r2SCAN+rVV10//rev-vdW-DF2 predicts that the surface reaction of adsorbed AlH(CH$_3$)$_2$Cl with adsorbed Cu, giving adsorbed AlH(CH$_3$)Cl and Cu(CH$_3$), on the mixed Al/Cu-terminated (001) face of η2-CuAl with axes ordered b < c < a (remark: this method puts whole depositions too far uphill) has a reaction energy (each species adsorbed separately) of -0.74 eV.
RPBE//rev-vdW-DF2 predicts that the CH$_2$C(CH)N* → CH$_2$CCH* + N* step on the (101) face of Al/Cu-terminated θ-CuAl$_2$ (remark: not checked against measurements; the surface itself rearranges) has a reaction energy (each species adsorbed separately) of -0.10 eV.